Calculated properties

## K4NaAgCl6 [Cmmm], +2.25% shear strain between [010] and [001]
MACE-MPA-0+D3(BJ) (machine-learned potential) results
energy relative to the unstrained cell: 0.276 meV/atom
shear stress: 0.143 GPa

## YScInN3 [P3m1], +3.6% shear strain between [11-20] and [0001]
r2SCAN results
energy relative to the unstrained cell: 4.857 meV/atom
shear stress: 3.360 GPa